Within HISS, Cu interstitial near the SiO2/Si3N4 interface (0.5 Å into the amorphous SiO2 from interface 2, bonded to 2 N + 2 O at charge +2, bonded to 1 N + 1 O + 2 Si at charge -1) (remark: one site in one model; one charge is only metastable; its depth differs with its charge; the same calculation in HSE06 missed its lab check) is found to have an E(+2/+1) − E_V, with E_V of amorphous Si3N4 of -0.09 eV. H_i near the a-Al2O3/a-Si3N4 interface (depth of 3.8 Å in amorphous Si3N4 from interface 2, 1 N neighbor(s) in charge state +1, 1 Si neighbor(s) in charge state -1) was studied in HSE06 (remark: one site in one model; a metastable level; its rebonding leaves an atom further out short of a bond; the H stays a proton, with its electrons on the stack's own atoms; not converged with the cell's size; its depth differs with its charge; this method missed its lab check), where its E(0/-1) − E_V, with E_V of amorphous Si3N4 equals 0.80 eV, its E_c − E(0/-1), amorphous Si3N4 equals 3.65 eV, its E(0/-1) − E_V, with E_V of amorphous Al2O3 equals 2.92 eV and its E_c − E(0/-1), amorphous Al2O3 equals 2.52 eV.